Calculated properties

DFT-HSE06 run on Ag4Cu (C2/m, No. 12), neutral silver vacancy defect, cell size N_atoms = 30 finished: DOS near E_F (about ±0.4 eV) = 0.233 states/eV per atom
BEEF-vdW run on Ag3CoCu2 (11-20) (P3m1, No. 156), t_film = 6.8 Å finished: magnetic moment per atom = 0.3 Bohr magnetons per atom
DFT-PBEsol run on CHf6N7Zr2 (Pmmm, No. 47), boron atom occupying a nitrogen lattice site (site 5 of 5), 1/14 substitution finished: DOS near E_F (about ±0.4 eV) = 0.255 states/eV per atom
DFT-HSE06 run on PtCu3 (Pm-3m), Si substituting for Pt, 1 in 8 finished: DOS near E_F (about ±0.4 eV) = 0.193 states/eV per atom
DFT-r2SCAN run on Ni3Rh (Pm-3m, No. 221) finished: magnetic moment per atom = 0.8 Bohr magnetons per atom
DFT-r2SCAN run on Cu3Au-type Ni3Sn, germanium atom occupying a tin lattice site, 1/8 substitution finished: DOS near E_F (about ±0.4 eV) = 0.777 states/eV per atom
r²SCAN+SOC run on Au7Cu2 (P-62m, No. 189), neutral interstitial boron, in the gold-rich limit, using a cell of 27 atoms (remark: doubtful: it includes the strain energy of another functional's geometry) finished: energy of formation = 1.2 eV
DFT-PBEsol run on FeNi8Pt2 (100) (C2/m, No. 12), t_film = 18.5 Å finished: DOS near E_F (about ±0.2 eV) = 1.168 states/eV per atom, spin polarization around the Fermi energy = -62.96 %, max. atomic spin moment m_s = 2.858 μB